Simulation summary

Q: What does MACE-MPA-0 (machine-learned potential) give for AgAlSO$_5$ (C2/c)?
A: The formation enthalpy is -1.69 eV per atom.